Calculated properties

At the LC-ωPBE-D3(BJ)/SMD//B3LYP-D4 level, the aqueous cleavage of the Si-As bond of SiH2(OH)-AsH2 (a cluster model of arsenic-doped silicon) by acid hydrolysis with H3O⁺ (with 3 extra explicit water molecules and 1 M etchant, via an associative route) (remark: this method missed its lab check; the change with temperature is unreliable; probably too high, as the hydronium must stay beside the bond) shows a log10 of the pseudo-first-order Eyring rate constant per bond in s⁻¹ at 80 °C and 1 mol/L etchant of -0.1 and a log10 of the pseudo-first-order Eyring rate constant per bond in s⁻¹ at 160 °C and 1 mol/L etchant of 0.5.

According to DFT-r2SCAN, GaAlAs2:C (P-4m2, [C] = 6.8×10²⁰ cm⁻³, 6.25% of Al sites) (ordered alloy phase, periodic dopants in the neutral charge state, undoped r2SCAN lattice vectors, spin-orbit effects omitted) (remark: not checked against measurements) has a theoretical center of gravity of the minority-spin in-gap impurity band relative to the valence-band maximum of 1.30 eV, a theoretical lower edge of the minority-spin impurity band in the gap relative to the VBM of 0.90 eV, a theoretical in-gap IB maximum, E_max − Ev (minority spin) of 1.41 eV, an in-gap impurity band (IB) occupancy for minority spin of 11 %, a fraction of the minority-spin in-gap impurity band localized on C of 20 % and a total projected weight on C's neighbors of the in-gap impurity states in the minority spin channel of 34 %.

At the rev-vdW-DF2 on r2SCAN+rVV10 geometries level, the reaction Si-O + H2 → Si-H + H-O of one molecule with one Si-O bond in low-density amorphous form of SiO2 (site selected for a low-lying product state, Si–O distance 1.64 Å, first shell of 4 O for the attacked Si and 2 Si for the leaving O, Si–O–Si = 134°) (remark: not checked against measurements; the glass is a bond-switching model) shows a ΔE(free molecule + empty glass → pre-reaction complex) of -0.09 eV.

At the HSE06 ΔSCF on r2SCAN geometries level, F on O's site next to Y on Hf's site in HfSiO4 [I41/amd] (charge 0, atom: Y with 7 O at 2.15 to 2.39 Å and 1 F at 2.32 Å, part of the defect) (remark: such values missed their lab check, which had only other elements) shows an Y 3d BE shift referenced to the yttrium-on-hafnium defect with charge -1 of 0.64 eV.

According to PBEsol on HSE06 geometries, Ag_Ti in tetragonal SrTiO3 [I4/mcm, no. 140] (charge -1, spin 1, about C1 symmetry, nucleus: O with 1 Ti at 1.84 Å, 1 Ag at 2.09 Å and 3 Sr at 2.57 to 2.77 Å, 2.09 Å from the atom with the most spin, mean of 3 alike) (remark: some of the distortion may be the host's own) has an isotropic hyperfine parameter a for ¹⁷O of -33.0 MHz, a uniaxial hyperfine constant b of the oxygen-17 nucleus (A∥ = a + 2b) of -12.0 MHz, a ¹⁷O quadrupole coupling constant of -3.55 MHz and a ∫(ρ↑ − ρ↓) dV over the atom's Voronoi cell of 0.149 electrons.

At the one-shot HSE06 on r2SCAN+rVV10 orbitals and geometries level, a free-standing α-PbO2-type (Pbcn) TiO2(001) slab with 6 cation layers (Miller indices referred to a 4.5 × 5.5 × 4.9 Å cell, 2×1 surface cell, 3 H2O adsorbed per 50 Å² cell on each surface) (remark: not checked against measurements; sensitive to the arrangement of H; the k-mesh can miss a band edge) shows an ionisation energy (mean of both faces) of 7.26 eV.

According to B3LYP-D4/C-PCM, Ge-Ge bond cleavage in Ge(GeH3)(OH)2-GeH3 (a cluster model of germanium) by OH⁻ in aqueous solution (with 2 extra explicit water molecules and 1 M etchant, via an associative route) (remark: this method missed its lab check; ωB97M-V's barriers for Ge and SiGe are far above those from measured etch rates) has a Gibbs free energy at 25 °C of the upper point relative to the lower point (points taken from the ωB97M-V barrier) of 74.4 kJ mol⁻¹.

According to HSE06 on r2SCAN geometries, an H atom (of a hydroxyl; nearest O at 1.025 and 1.43 Å; its O has In at 2.04 Å (which has 6 O), In at 2.10 Å (6 O)) at interstitial H (charge -1; as a hydroxyl; nearest metals Zn at 2.5 Å, In at 2.5 Å, In at 2.7 Å, In at 2.8 Å and In at 3.0 Å) in amorphous InGaZnO_x (In/Ga/Zn molar ratio 4/1/1) (remark: such values missed their lab check, which had only other elements; a learned potential made the glass; metals trap two of the electrons, and in HSE06 such forms are almost never as stable as charge +1; includes a lasting rearrangement of the glass) has a ²H quadrupole coupling constant C_Q of 0.139 MHz and an EFG asymmetry parameter η of 0.08.

According to r2SCAN ΔSCF on HSE06 geometries, an Al atom (bonded to 4 O at 1.75 to 1.79 Å; 1.9 Å from the defect's centre; 3.3 Å into the amorphous Al2O3 from the interface) at an O vacancy (charge 0; 1.7 Å into the amorphous Al2O3 from the interface) in a stack of Al2O3 on cation-terminated In0.5Ga0.5As(001) (remark: atoms' shifts narrowly missed their lab check; one small model of the interface; the alloy is an ordered stand-in; includes a wider rearrangement of the stack; its carriers may lie in a trap of the stack's own; the frozen core made Al's shifts 12% off in test molecules) has an Al 2p binding energy shift relative to the average inside the defect-free amorphous Al2O3 of 0.50 eV.

At the PBE0-D3(BJ)//ωB97X-D3(BJ) level, Ti(CH3CH(CH3)O)4 + SiH4 → Ti(CH3CH(CH3)O)3(SiH3) + CH3CH(CH3)OH (silylation, gas phase) (remark: not checked against measurements) shows a ΔH‡ (298 K, singlet path, vs. separated reactants) of 139.7 kJ mol⁻¹.

At the DFT-HSE06 level, Mn_Si in sinoite (Si2N2O) (-1 charge state, S = 2, near-C1 symmetry) shows a total manganese spin population of 3.68 electrons, a total nitrogen spin population of 0.15 electrons, a total oxygen spin population of 0.09 electrons and a total silicon spin population of 0.07 electrons.

According to r2SCAN+rVV10//rev-vdW-DF2, the reaction AlH(iPr-amd)* → Al(iPr-amd)* + H* on Al/Cu-terminated θ-CuAl2(101) (iPr-amd: N,N'-diisopropylacetamidinate) (remark: this method puts whole depositions too far uphill) has an energy change of the surface reaction, each species adsorbed on its own of -0.13 eV.